{"formula": "LiI", "sg": "Fm-3m", "case": "(110) surface, 8.4 Å film", "xc": "DFT-LDA", "remark": "doubtful: it includes the strain energy of another functional's geometry", "surface energy [J/m2]": 0.3}
{"formula": "tetragonal silver indium telluride", "sg": "I-42d", "case": "iron incorporated on the indium sublattice (FeIn), 1 in 10", "xc": "HSE", "lattice constant a [Å]": 6.511, "lattice constant c [Å]": 12.76, "mean distance from the doped site to its 4 nearest neighbours [Å]": 2.629, "change in volume per atom [%]": -1.194}
{"formula": "trigonal Al6Cu3Ni", "sg": "P3m1", "case": "neutral copper vacancy (VCu) (site 3 of 3), 30-atom cell, from the pure elements", "xc": "r²SCAN", "formation energy [eV]": 0.9}
{"formula": "orthorhombic MgSiN2", "sg": "Pna21", "case": "F substituting for N (site 2 of 2), 1 in 16", "xc": "GW (G0W0@r²SCAN)", "calculated widest gap near the Fermi level [eV]": 4.361, "calculated gap between filled and empty levels [eV]": 4.361, "experiment": "undoped MgSiN2 (Pna21): band gap 5.6 eV (X-ray emission and absorption)"}